Simulation summary

Formula, Symmetry, Theory, Remark, Computed binding energy of the exciton that the optical gap counts [eV]
barium zirconium selenide, "Pnma, orthorhombic", the Wannier-Mott model (on r2SCAN's masses and permittivity), by the Wannier-Mott model, 0.02
ZnGaAlSe4, I-4, the Wannier-Mott model (on r2SCAN's masses and permittivity), by the Wannier-Mott model, 0.04
zinc gallium selenide, "P2₁/m, monoclinic", the Wannier-Mott model (on r2SCAN's masses and permittivity), by the Wannier-Mott model, 0.07
Ba2 Ga1 Te5 Y1, "Cmc2₁, orthorhombic", the Wannier-Mott model (on r2SCAN's masses and permittivity), by the Wannier-Mott model, 0.04